compound  symmetry  case  functional  result
trigonal ordered Mg0.5Zn0.5O  P3m1, no. 156  (0001)-plane biaxial strain: +2%, cell clamped out of plane  PBEsol  ΔE vs. the undeformed cell 7.649 meV atom⁻¹; average in-plane stress (σxx + σyy)/2 (tensile > 0) 5.745 GPa
tetragonal ordered Cd0.5Zn0.5S  P-4m2, no. 115  uniaxial strain ε = +0.8% along [001]  r2SCAN  ΔE vs. the undeformed cell 0.173 meV atom⁻¹; σ (uniaxial, tension positive) 0.354 GPa
rhombohedral Ga4InP3Sb2  R3m, no. 160  +1.5% isotropic strain within the (0001) plane  PBEsol  ΔE vs. the undeformed cell 4.639 meV atom⁻¹; average in-plane stress (σxx + σyy)/2 (tensile > 0) 1.978 GPa
trigonal Ga7InS2Se6  P3m1, no. 156  uniaxial strain ε = +2% along [11-20]  rVV10  ΔE vs. the undeformed cell 2.273 meV atom⁻¹; σ (uniaxial, tension positive) 1.390 GPa
rocksalt hafnium carbide  Fm-3m, no. 225  +3% isotropic strain within the (111) plane  PET-OMAD-S (machine-learned potential)  ΔE vs. the undeformed cell 30.28 meV atom⁻¹; average in-plane stress (σxx + σyy)/2 (tensile > 0) 13.47 GPa
trigonal CdF6SrZn  P312, no. 149  -1% isotropic strain within the (0001) plane  PBEsol  ΔE vs. the undeformed cell 0.768 meV atom⁻¹; average in-plane stress (σxx + σyy)/2 (tensile > 0) -0.804 GPa
rhombohedral O6SeTe  R-3, no. 148  uniaxial strain ε = +1.2% along [0001]  PBEsol  ΔE vs. the undeformed cell 1.064 meV atom⁻¹; σ (uniaxial, tension positive) 2.708 GPa
orthorhombic ordered AlP0.5Sb0.5  Pmc2_1, no. 26  +1% isotropic strain within the (001) plane  PBEsol  ΔE vs. the undeformed cell 2.157 meV atom⁻¹; average in-plane stress (σxx + σyy)/2 (tensile > 0) 1.431 GPa
orthorhombic ordered BeTe0.75Se0.25  Amm2, no. 38  +1% isotropic strain within the (010) plane  PBEsol  ΔE vs. the undeformed cell 1.350 meV atom⁻¹; average in-plane stress (σxx + σyy)/2 (tensile > 0) 0.987 GPa
Cd4HgTe5  R3m  +1.5% shear strain between [11-20] and [0001]  PET-MAD-S 1.6 (machine-learned potential)  ΔE vs. the undeformed cell 0.226 meV atom⁻¹; τ 0.137 GPa
wurtzite boron phosphide  -  uniaxial strain ε = +0.8% along [11-20]  vdW-DF3-opt2  ΔE vs. the undeformed cell 0.897 meV atom⁻¹; σ (uniaxial, tension positive) 3.094 GPa
c-boron nitride  -  uniaxial strain ε = -1% along [111]  PET-OMat-S+D3(BJ) (machine-learned potential)  ΔE vs. the undeformed cell 1.962 meV atom⁻¹; σ (uniaxial, tension positive) -10.24 GPa
orthorhombic cesium lead bromide (CsPbBr3)  Cmcm, no. 63  +3.6% isotropic strain within the (010) plane  r2SCAN  ΔE vs. the undeformed cell 6.751 meV atom⁻¹; average in-plane stress (σxx + σyy)/2 (tensile > 0) 0.810 GPa
ilmenite-type LiNbO3  R-3  -0.5% biaxial strain in the (0001) plane  PBEsol  ΔE vs. the undeformed cell 0.555 meV atom⁻¹; average in-plane stress (σxx + σyy)/2 (tensile > 0) -1.620 GPa
zincblende gallium nitride  F-43m, no. 216  uniaxial strain ε = +2.25% along [111]  TM  ΔE vs. the undeformed cell 6.342 meV atom⁻¹; σ (uniaxial, tension positive) 7.502 GPa
orthorhombic strontium pyroantimonate (Sr2Sb2O7)  Imma, no. 74  -1.6% isotropic strain within the (001) plane  PBEsol  ΔE vs. the undeformed cell 6.792 meV atom⁻¹; average in-plane stress (σxx + σyy)/2 (tensile > 0) -5.104 GPa
monoclinic O6Sr2TiZr  C2/m, no. 12  +1.6% isotropic strain within the (001) plane  PBEsol  ΔE vs. the undeformed cell 5.945 meV atom⁻¹; average in-plane stress (σxx + σyy)/2 (tensile > 0) 4.616 GPa
MgCd2Te3  Cmc21  -2.25% uniaxial strain along [001], other dimensions held  TM  ΔE vs. the undeformed cell 3.970 meV atom⁻¹; σ (uniaxial, tension positive) -1.514 GPa
orthorhombic niobium (Nb)  Fddd, no. 70  (010)-plane biaxial strain: +1.5%, cell clamped out of plane  EAM (force field)  ΔE vs. the undeformed cell 7.522 meV atom⁻¹; average in-plane stress (σxx + σyy)/2 (tensile > 0) 4.167 GPa
rhombohedral AsB2Sb  R3m, no. 160  uniaxial strain ε = -3% along [1-100]  LDA  ΔE vs. the undeformed cell 11.68 meV atom⁻¹; σ (uniaxial, tension positive) -8.031 GPa
MgBiO3  R-3  -2% biaxial strain in the (10-10) plane  MACE-MPA-0 (machine-learned potential)  ΔE vs. the undeformed cell 7.770 meV atom⁻¹; average in-plane stress (σxx + σyy)/2 (tensile > 0) -4.503 GPa
FrBiBr6  R-3  +2.25% biaxial strain in the (11-20) plane  PET-MAD-S 1.6 (machine-learned potential)  ΔE vs. the undeformed cell 1.113 meV atom⁻¹; average in-plane stress (σxx + σyy)/2 (tensile > 0) 0.211 GPa
Cd4S3Te  Cm  -1.5% uniaxial strain along [100], other dimensions held  Stillinger-Weber (force field)  ΔE vs. the undeformed cell 1.970 meV atom⁻¹; σ (uniaxial, tension positive) -1.573 GPa
rhombohedral O6SiSnZn2  R3, no. 146  +2.4% isotropic strain within the (11-20) plane  r2SCAN  ΔE vs. the undeformed cell 12.82 meV atom⁻¹; average in-plane stress (σxx + σyy)/2 (tensile > 0) 8.440 GPa